First-principles data

* Hf<sub>4</sub>C<sub>3</sub>N(1 1 0) surface in P4/mmm, 4.6 Å slab: DFT-r2SCAN mean distance to the nearest neighbour 2.195 Å, distance between the film's outermost nuclei 2.291 Å, shortest distance between two atoms 2.121 Å
* Ta<sub>8</sub>Ru(1 1 0) surface in I4/mmm, 6.9 Å slab: DFT-r2SCAN mean distance to the nearest neighbour 2.761 Å, distance between the film's outermost nuclei 4.527 Å, shortest distance between two atoms 2.712 Å
* TiAl3, (111) film, about 11 Å thick, with Ir for the outermost Al: DFT-PBEsol mean distance to the nearest neighbour 2.604 Å, height between the outermost atoms 9.244 Å, distance from a replaced site to the nearest atom of the rest of the film 2.523 Å
* MgZr<sub>3</sub>Pt<sub>2</sub>PdAl<sub>2</sub>(0 1 0) surface in Amm2, 18.6 Å slab: DFT-r2SCAN mean distance to the nearest neighbour 2.674 Å, distance between the film's outermost nuclei 17.08 Å, shortest distance between two atoms 2.539 Å
* TaVCrC<sub>2</sub>(11-20) surface in R3m, 7.4 Å slab: DFT-PBEsol mean distance to the nearest neighbour 1.974 Å, distance between the film's outermost nuclei 6.080 Å, shortest distance between two atoms 1.843 Å
* Ta<sub>10</sub>Ge<sub>7</sub>(11-20) surface in P-31m, 7.7 Å slab: DFT-r2SCAN mean distance to the nearest neighbour 2.610 Å, distance between the film's outermost nuclei 7.008 Å, shortest distance between two atoms 2.527 Å
* Ti<sub>2</sub>WRu(1 1 0) surface in P4/mmm, 10.9 Å slab: DFT-r2SCAN mean distance to the nearest neighbour 2.634 Å, distance between the film's outermost nuclei 8.693 Å, shortest distance between two atoms 2.589 Å
* Ti<sub>2</sub>RhNiSb<sub>2</sub>(11-20) surface in R3m, 4.2 Å slab: DFT-PBEsol mean distance to the nearest neighbour 2.394 Å, distance between the film's outermost nuclei 2.582 Å, shortest distance between two atoms 2.295 Å
* Y<sub>6</sub>AsSb<sub>5</sub>(0 1 0) surface in C2/m, 19.3 Å slab: DFT-r2SCAN mean distance to the nearest neighbour 2.997 Å, distance between the film's outermost nuclei 17.75 Å, shortest distance between two atoms 2.823 Å
* Mn<sub>2</sub>FeAs(1 1 0) surface in F-43m, 4.0 Å slab: DFT-PBEsol mean distance to the nearest neighbour 2.474 Å, distance between the film's outermost nuclei 2.988 Å, shortest distance between two atoms 2.440 Å
* Fe3AlSi2 in P4/mmm, (110) surface, 7.8 Å film: DFT-r2SCAN mean distance to the nearest neighbour 2.348 Å, distance between the film's outermost nuclei 6.124 Å, shortest distance between two atoms 2.309 Å
* In<sub>5</sub>N<sub>2</sub>AsSb<sub>2</sub>(0 1 0) surface in Cm, 8.0 Å slab: DFT-r2SCAN mean distance to the nearest neighbour 2.313 Å, distance between the film's outermost nuclei 7.274 Å, shortest distance between two atoms 2.077 Å